[DFT-r2SCAN] HfZr2NbN4 (P4/mmm), (110) surface, 9.0 Å film: mean nearest-neighbor separation = 2.183 angstrom, z_max − z_min of the slab's atomic positions = 7.306 angstrom, minimum atomic pair distance r_min = 2.089 angstrom
[DFT-r2SCAN] CuMoO4 (Cmcm), (110) surface, 14.4 Å film: mean nearest-neighbor separation = 1.786 angstrom, z_max − z_min of the slab's atomic positions = 12.82 angstrom, minimum atomic pair distance r_min = 1.711 angstrom
[DFT-r2SCAN] hexagonal Ta2Co3Si (P63/mmc, #194), (10-10) slab, film thickness 8.3 Å: mean nearest-neighbor separation = 2.445 angstrom, z_max − z_min of the slab's atomic positions = 7.014 angstrom, minimum atomic pair distance r_min = 2.310 angstrom
[DFT-r2SCAN] tetragonal LaY4Ag (P4/mmm, #123), (110) slab, film thickness 10.1 Å: mean nearest-neighbor separation = 3.247 angstrom, z_max − z_min of the slab's atomic positions = 7.401 angstrom, minimum atomic pair distance r_min = 3.007 angstrom
[DFT-r2SCAN] monoclinic Ru2Ir3Co2 (C2/m, #12), (100) slab, film thickness 13.0 Å: mean nearest-neighbor separation = 2.545 angstrom, z_max − z_min of the slab's atomic positions = 12.19 angstrom, minimum atomic pair distance r_min = 2.486 angstrom
[DFT-PBEsol] InAl4Sb5 (I-4), (100) surface, 4.9 Å film: mean nearest-neighbor separation = 2.799 angstrom, z_max − z_min of the slab's atomic positions = 4.249 angstrom, minimum atomic pair distance r_min = 2.706 angstrom
[DFT-PBEsol] tetragonal Ru2CoCuAl2 (P4/mmm, #123), (110) slab, film thickness 8.2 Å: mean nearest-neighbor separation = 2.486 angstrom, z_max − z_min of the slab's atomic positions = 6.507 angstrom, minimum atomic pair distance r_min = 2.438 angstrom
[DFT-r2SCAN] tetragonal Nb4WMo5 (P4/mmm, #123), (110) slab, film thickness 4.5 Å: mean nearest-neighbor separation = 2.606 angstrom, z_max − z_min of the slab's atomic positions = 2.160 angstrom, minimum atomic pair distance r_min = 2.535 angstrom
[DFT-PBEsol] tetragonal Cu2HgSiS4 (I-42m, #121), (100) slab, film thickness 13.5 Å: mean nearest-neighbor separation = 2.230 angstrom, z_max − z_min of the slab's atomic positions = 13.20 angstrom, minimum atomic pair distance r_min = 2.090 angstrom
[DFT-r2SCAN] rhombohedral Y4SeS2 (R-3m, #166), (11-20) slab, film thickness 5.8 Å: mean nearest-neighbor separation = 2.682 angstrom, z_max − z_min of the slab's atomic positions = 4.277 angstrom, minimum atomic pair distance r_min = 2.603 angstrom
[DFT-PBEsol] hexagonal Mn3Ge (P63/mmc, #194), (0001) slab, film thickness 4.1 Å: mean nearest-neighbor separation = 2.356 angstrom, z_max − z_min of the slab's atomic positions = 2.543 angstrom, minimum atomic pair distance r_min = 2.283 angstrom
[r2SCAN+D3(BJ)] monoclinic BiInSb2Te6 (Pm, #6), freestanding sheet, 1-layer: mean nearest-neighbor separation = 2.994 angstrom, separation of the outermost nuclei along the surface normal = 7.371 angstrom, lattice parameter a = 4.279 angstrom, b lattice parameter = 7.406 angstrom